compound, space group, theory, average nearest-neighbor distance at the 12-coordinate Ag site [Å]
monoclinic VAg4, "C2/m, monoclinic", DFT-PBEsol, 2.847